First-principles data

With HSE06+D3(BJ), we obtain for SiBiSe3 (R-3, #148) an average volume per atom of 25.7 Å3/atom.